Computed values

1. a-Si:H supercell of composition H12Si108 (hydrogen atomic fraction 10%), reaction Si-H + H2S → Si-SH + H2 of one molecule with one Si-H bond, at one 1.5 Å bond picked for a low product, with the attacked Si bonded to 1 H and 3 Si, and the leaving H to 1 Si: transition-state theory on r²SCAN+rVV10 (remark: not checked against measurements; a learned potential made the glass; other bonds change too; some cells of the glass have a lower form; may be several orders of magnitude too high; no tunnelling or back reaction) decadic logarithm of the rate in s⁻¹, normalised per bond, with the dissolved molecules in equilibrium with 1 bar of gas at 25 °C -19.6